DFT results

orthorhombic Si2N2O (disilicon dinitride oxide) [Cmc21], -2.4% biaxial strain in the (001) plane, other dimensions held by HSE → calculated band gap 6.96 eV